compound; space group; functional; mixing energy relative to TiO2 and SnO2 in the P42/mnm structure [meV atom⁻¹]
TiSn3O8; Immm; HSE; 24.56